Q: What does HSE06 hybrid DFT give for silver substituting for platinum (site 2 of 2) in La<sub>3</sub>IrPt<sub>2</sub> (space group C2/m) (on 1 of 12 sublattice sites)?
A: The electronic DOS in a window of about ±0.4 eV centered on the Fermi energy is 0.499 states/eV per atom.

Q: What does r2SCAN meta-GGA give for the (11-20) Co<sub>4</sub>ZnGa<sub>3</sub> surface (space group R-3m) (10.0 Å thin film)?
A: The computed VBM–CBM gap is 0.00 eV.

Q: What does mBJ give for oxygen substituting for fluorine in Fr<sub>2</sub>NaTlF<sub>6</sub> (space group Fm-3m) (x_O = 16.7%)?
A: The total spin moment m<sub>s</sub> of the cell is 1 Bohr magnetons and the maximum atom-resolved spin moment is 0.913 Bohr magnetons.

Task: estimate the CHGNet 0.3.0 (machine-learned potential) result for the (110) surface of Hf2MnRh (space group Fm-3m) (6.7 Å film).
Answer: γ<sub>surf</sub> 1.22 J/m^2

Task: estimate the DFT (PBEsol) result for ordered K<sub>1.25</sub>Li<sub>0.75</sub>O (space group P-43m) (remark: doubtful).
Answer: orientationally averaged effective hole mass (harmonic average) 6.631 m0

Task: estimate the SevenNet-l3i5 (machine-learned potential) result for a neutral ruthenium-on-niobium antisite in ZrNbRu<sub>2</sub> (space group Fm-3m) (supercell size: 32 atoms, reference: pure elements).
Answer: formation energy 0.30 eV

Task: estimate the r2SCAN meta-GGA result for the (010) VMo<sub>2</sub> surface (space group Cmcm) (13.0 Å thin film).
Answer: vacuum work function 4.57 eV

Task: estimate the AM05 result for a neutral Ge vacancy (next to 3 Ge and 1 Sn) in Sn2Ge3 (space group Cm) (30-atom cell) (remark: doubtful: a label or description may not fit the structure that was computed).
Answer: electronic DOS in a window of about ±0.4 eV centered on the Fermi energy 0.244 states/eV per atom

Q: What does r2SCAN meta-GGA give for P substituting for Bi in InBi (space group P4/nmm) (1 in 16) (remark: doubtful: it relaxed to a cell whose proportions differ from the given one's by over 8%)?
A: The substitution energy E<sub>sub</sub> is 0.34 eV.

Task: estimate the r²SCAN+D3(BJ)-ATM result for the (001) Sr<sub>2</sub>Pd<sub>2</sub>In<sub>3</sub> surface (space group C2/m) (13.9 Å thin film).
Answer: vacuum work function 3.76 eV

Q: What does r2SCAN meta-GGA give for the (10-10) Sc<sub>4</sub>IrCu<sub>2</sub>Al surface (space group R-3m) (4.0 Å thin film)?
A: The mean nearest-neighbour distance is 2.583 Å, the slab thickness between the outermost nuclei is 3.071 Å and the minimum nearest-neighbour distance is 2.478 Å.

Task: estimate the PET-OMat-S (machine-learned potential) result for Al substituting for Mg (site 1 of 3) in CaMg5As4 (space group P-3m1) (1 in 35).
Answer: substitution energy E<sub>sub</sub> 1.55 eV